According to r2SCAN+D3(BJ), C22H10Cl4N2 [P-1] (remark: doubtful) has a reciprocal of the direction-averaged inverse hole effective mass of 2.904 m_0.

At the PET-OMAD-S (machine-learned potential) level, Sn3Te [I-4] shows a cell volume per atom of 28 Å3/atom.

According to HSE06, Zn2CsI5 [C2] has a calculated energy gap of 4.2 eV.

At the r2SCAN level, Hf4CN [Cmmm] shows a cell volume per atom of 16 Å3/atom.

At the PBEsol level, SnCdBr6 [R-3] shows a median optical excitation energy of 5.287 eV.

According to HSE06, Sb2CrO2S3 [I4/mmm] (nonmagnetic calculation) (remark: doubtful: it includes the strain energy of another functional's geometry) has a ΔE vs. ferromagnetic start of 2408 meV per Cr atom.

At the PET-OMat-S (machine-learned potential) level, Mo2NiSi2 [C2/m] (uniaxially strained by +2% along [001]) shows a cell volume per atom of 13 Å3/atom.

According to PET-OMat-S (machine-learned potential), PbTi4SiN2 [P-6m2] (in the Ti4SnSiN2 lattice) has a modulus of rigidity (Hill average) of 82.83 GPa, a VRH-averaged elastic modulus E of 213.6 GPa, an elastic stiffness coefficient c11 of 259.8 GPa, an elastic stiffness coefficient c12 of 109.6 GPa, an elastic stiffness coefficient c13 of 124.6 GPa and an elastic stiffness coefficient c33 of 286.6 GPa.